crystal & case & theory & remark & classical electron-capture energy barrier from the crossing of the configuration-coordinate curves, initial charge -1 [eV] & Marcus barrier for conduction-band electron capture by the -1 charge state [eV] \\
\hline
monoclinic HfO$_{2}$ & W–H defect pair (W$_{Hf}$–H$_{i}$), M$_{tot}$ = 2 μ_B at q = -1, M$_{tot}$ = 1 μ_B at q = -2, metastable state at q = -2 & DD-r2SCAN & the carrier changes its orbital on the way; from an extrapolated curve; such barriers missed their lab check, and real ones can be far lower & 0.12 & 0.13 \\